First-principles data

We ran DFT (r2SCAN) on YTa3C4 (R-3m) and found that its density ρ is 11.69 g/cm^3, its ΔE vs. competing phases is 7 meV per atom, its cohesive energy per atom is 7.97 eV per atom and its density of states at the Fermi level is 0.22 per eV per atom.
We ran r2SCAN+rVV10 on CdI2-type MgI$_{2}$ (No. 164) and found that its net spin moment is 0.00 Bohr magnetons per atom.